Calculated properties

BaZnTe2O7 [Ama2] by HSE06+D3 → net magnetization 0.00 μB per atom
CaLaPd [Cmcm] by r2SCAN+rVV10 → net magnetization 0.00 μB per atom
Rb2Pb2O3 [I213] by r2SCAN meta-GGA → net magnetization 0.00 μB per atom
Pd3S4 [Fd-3m] by r2SCAN meta-GGA → net magnetization 0.00 μB per atom